Calculated properties

DFT-r2SCAN predicts that ordered WGe0.5Si1.5 (I41md) has an E_f of -0.2 eV/atom.

LAK predicts that Ni5Ge3 (C2/c) has an average volume per atom of 13 Å³/atom.

DFT (LDA) gives NiP2O6 (P-31m) (remark: not the ground state) an E_f of -2.0 eV/atom.

DFT-PBE gives Li2AgAuPd2O4 (Pmm2) (+2% equibiaxial strain in (100)) an E_strained − E_unstrained of 3.758 meV per atom and an average in-plane stress (tensile positive) of 2.516 GPa.